Calculated properties

Crystal	Symmetry	Functional	Result
LaCoZn	C2/m	r²SCAN	elastic tensor component C11 79.2 GPa; elastic tensor component C12 67.6 GPa; elastic tensor component C13 31.7 GPa; elastic tensor component C22 103 GPa; elastic tensor component C23 55.5 GPa; elastic tensor component C33 63.9 GPa
LaCoAsO6	C2, #5	r²SCAN+U	elastic tensor component C46 -31.2 GPa
Ca2YMgTe4	P2/m	r²SCAN+rVV10	elastic tensor component C46 14.3 GPa
monocalcium phosphate	P-1, #2	r²SCAN	elastic tensor component C24 -2.3 GPa; elastic tensor component C25 -9.6 GPa; elastic tensor component C26 3.9 GPa; elastic tensor component C34 -3.3 GPa; elastic tensor component C35 -18.6 GPa; elastic tensor component C36 -0.9 GPa
YbI2	P-3m1	r²SCAN+rVV10	elastic tensor component C11 35.9 GPa; elastic tensor component C12 8.3 GPa; elastic tensor component C13 7.6 GPa; elastic tensor component C33 21.3 GPa; elastic tensor component C44 6.6 GPa; elastic tensor component C14 -2.8 GPa
Mg6PtIn2	P-62m	r²SCAN	elastic tensor component C11 98.6 GPa; elastic tensor component C12 32.4 GPa; elastic tensor component C13 37.3 GPa; elastic tensor component C33 53.9 GPa; elastic tensor component C44 23.3 GPa
Sc4GeAsSe2	P2/m	r²SCAN	elastic tensor component C44 67.8 GPa; elastic tensor component C55 67.5 GPa; elastic tensor component C66 57.1 GPa; elastic tensor component C15 -15.0 GPa; elastic tensor component C25 14.8 GPa; elastic tensor component C35 0.0 GPa
C9H16B9CoP2	P-1, #2	r²SCAN+rVV10	elastic tensor component C24 0.0 GPa; elastic tensor component C25 -1.2 GPa; elastic tensor component C26 0.9 GPa; elastic tensor component C34 1.1 GPa; elastic tensor component C35 1.9 GPa; elastic tensor component C36 -0.4 GPa
NaGaO2	Pna21	r²SCAN	elastic tensor component C44 49.9 GPa; elastic tensor component C55 26.3 GPa; elastic tensor component C66 50.6 GPa
cesium oxalate	P21/c, #14	r²SCAN	elastic tensor component C46 1.6 GPa
PbMn(SO4)2	P43212, #96	r²SCAN+U	elastic tensor component C11 125 GPa; elastic tensor component C12 53.3 GPa; elastic tensor component C13 35.8 GPa; elastic tensor component C33 146 GPa; elastic tensor component C44 19.6 GPa; elastic tensor component C66 29.5 GPa
C8H7Co2O6P	Cc, #9	r²SCAN+rVV10	elastic tensor component C11 95.4 GPa; elastic tensor component C12 12.4 GPa; elastic tensor component C13 29.2 GPa; elastic tensor component C22 25.6 GPa; elastic tensor component C23 15.3 GPa; elastic tensor component C33 68.9 GPa
C4H4BrN2NaO3	C2/c, #15	r²SCAN+rVV10	elastic tensor component C46 -0.6 GPa
Li4WO5	P-1, #2	r²SCAN	elastic tensor component C45 25.4 GPa; elastic tensor component C46 10.9 GPa; elastic tensor component C56 1.5 GPa
Ba2Au3Al5	Ibam	r²SCAN	elastic tensor component C44 45.2 GPa; elastic tensor component C55 33.8 GPa; elastic tensor component C66 41.1 GPa
Y2VO4(AsO4)	I-4m2	r²SCAN	elastic tensor component C11 250 GPa; elastic tensor component C12 44.7 GPa; elastic tensor component C13 90.9 GPa; elastic tensor component C33 326 GPa; elastic tensor component C44 57.2 GPa; elastic tensor component C66 18.5 GPa
Y3PtGa5	P-62m, #189	r²SCAN	elastic tensor component C11 165 GPa; elastic tensor component C12 50.8 GPa; elastic tensor component C13 63.6 GPa; elastic tensor component C33 180 GPa; elastic tensor component C44 85.9 GPa
Sc2Pd3Ag3	P63/mmc, #194	r²SCAN	elastic tensor component C11 173 GPa; elastic tensor component C12 113 GPa; elastic tensor component C13 93.6 GPa; elastic tensor component C33 221 GPa; elastic tensor component C44 43.9 GPa
La2Te2S	Cmc21, #36	r²SCAN+rVV10	elastic tensor component C44 20.5 GPa; elastic tensor component C55 27.5 GPa; elastic tensor component C66 27.5 GPa
Ti4Rh3Cu4	Immm, #71	r²SCAN	elastic tensor component C44 75.2 GPa; elastic tensor component C55 54.1 GPa; elastic tensor component C66 113 GPa
Rb2Ga2P2S9	Pmn21, #31	r²SCAN+rVV10	elastic tensor component C11 62.5 GPa; elastic tensor component C12 6.1 GPa; elastic tensor component C13 9.5 GPa; elastic tensor component C22 28.3 GPa; elastic tensor component C23 7.8 GPa; elastic tensor component C33 37.4 GPa
YbNiC2	Amm2, #38	r²SCAN	elastic tensor component C11 181 GPa; elastic tensor component C12 55.0 GPa; elastic tensor component C13 59.9 GPa; elastic tensor component C22 374 GPa; elastic tensor component C23 131 GPa; elastic tensor component C33 317 GPa
Tb2Tl	Pmmn	r²SCAN	elastic tensor component C11 96.1 GPa; elastic tensor component C12 25.7 GPa; elastic tensor component C13 60.7 GPa; elastic tensor component C22 103 GPa; elastic tensor component C23 27.7 GPa; elastic tensor component C33 100 GPa
TiV2C2	Immm, #71	r²SCAN	elastic tensor component C44 80.9 GPa; elastic tensor component C55 184 GPa; elastic tensor component C66 148 GPa